formula & symmetry & method & result \\
\hline
NiC$_8$H$_{12}$S$_4$ & P$\bar{1}$ & r2SCAN+rVV10 & elastic constant C$_{11}$ 20.6 GPa; elastic constant C$_{12}$ 4.9 GPa; elastic constant C$_{13}$ 4.6 GPa; elastic constant C$_{22}$ 32.4 GPa; elastic constant C$_{23}$ 12.8 GPa; elastic constant C$_{33}$ 18.1 GPa \\
SrCuAl2 & Cmcm & r2SCAN meta-GGA & elastic constant C$_{11}$ 130 GPa; elastic constant C$_{12}$ 26.3 GPa; elastic constant C$_{13}$ 35.1 GPa; elastic constant C$_{22}$ 83.9 GPa; elastic constant C$_{23}$ 18.1 GPa; elastic constant C$_{33}$ 118 GPa \\
HfCo$_2$SiB & I4mm & r2SCAN meta-GGA & elastic constant C$_{11}$ 388 GPa; elastic constant C$_{12}$ 165 GPa; elastic constant C$_{13}$ 150 GPa; elastic constant C$_{33}$ 365 GPa; elastic constant C$_{44}$ 162 GPa; elastic constant C$_{66}$ 189 GPa \\
RhSi & P2$_1$/c & r2SCAN meta-GGA & elastic constant C$_{11}$ 361 GPa; elastic constant C$_{12}$ 177 GPa; elastic constant C$_{13}$ 129 GPa; elastic constant C$_{22}$ 428 GPa; elastic constant C$_{23}$ 143 GPa; elastic constant C$_{33}$ 217 GPa \\
AuInSe2 & P-1 & r2SCAN+rVV10 & elastic constant C$_{44}$ 10.8 GPa; elastic constant C$_{55}$ 2.4 GPa; elastic constant C$_{66}$ 14.1 GPa; elastic constant C$_{14}$ -3.4 GPa; elastic constant C$_{15}$ -0.6 GPa; elastic constant C$_{16}$ -2.5 GPa \\
Y$_3$Ru$_3$Zn & Cmcm & r2SCAN meta-GGA & elastic constant C$_{44}$ 17.9 GPa; elastic constant C$_{55}$ 39.0 GPa; elastic constant C$_{66}$ 41.1 GPa \\
NbVPt2 & P4/mmm & r2SCAN meta-GGA & elastic constant C$_{11}$ 365 GPa; elastic constant C$_{12}$ 233 GPa; elastic constant C$_{13}$ 166 GPa; elastic constant C$_{33}$ 444 GPa; elastic constant C$_{44}$ 159 GPa; elastic constant C$_{66}$ 213 GPa \\
InTeCl & P2$_1$/c & r2SCAN+rVV10 & elastic constant C$_{46}$ -1.8 GPa \\